Calculated properties

Within rev-vdW-DF2, SiH3 adsorbed on Si-terminated IrSi(011) (axes b < a < c) precovered with 2.5 CH2CHCH2 per nm² (1.57 nm² cell) is found to have a shortest bond from adsorbate Si to surface Ir of 2.34 Å, a shortest bond from adsorbate H to surface Ir of 1.72 Å and a longest Si-H bond length within the adsorbate of 1.78 Å.

SiH₃SiH₂ adsorbate on Ir(111) with a preadsorbed Me-amd density of 2.5 nm⁻² (1.61 nm² cell, Me-amd: N,N'-dimethylacetamidinate) was studied in rev-vdW-DF2 (remark: a bond is so stretched that an adsorbate may be little more than its pieces), where its shortest bond from adsorbate Si to surface Ir equals 2.33 Å, its shortest bond from adsorbate H to surface Ir equals 1.63 Å, its longest Si-H bond length within the adsorbate equals 1.51 Å and its Si-Si bond length within the adsorbate equals 2.36 Å.